Simulation summary

With r2SCAN+rVV10, we obtain for a PdS2/MoSTe heterobilayer an interface binding energy of 16.95 meV/Å^2, an interlayer separation of 3.492 Å and an interface dipole Δ of 0.073 eV.
Calculations on Si0.0625Ge0.9375/Si0.625Ge0.375 on Si0.25Ge0.75(001) with HSE06 + spin-orbit coupling yield a conduction band offset ΔEc (positive if lower in Si0.0625Ge0.9375) of -0.426 eV, a valence band offset ΔEv (positive if lower in Si0.625Ge0.375) of 0.413 eV, a calculated energy gap of Si0.0625Ge0.9375 of 0.778 eV and a calculated energy gap of Si0.625Ge0.375 of 0.765 eV.
Calculations on MgWO4(010) [P2/c] grown on BeF2(10-10) [P3_121] with r2SCAN+rVV10 yield a d_min (film–substrate) of 1.65 Å and an interface dipole Δ of -2.69 eV.
Calculations on MnIr(112) [P4/mmm] grown on Mg2Sn(110) [Fm-3m] with r2SCAN+rVV10 (remark: this method failed a lab check: work of separation) yield an ideal work of separation (W_sep) of 3.00 J/m².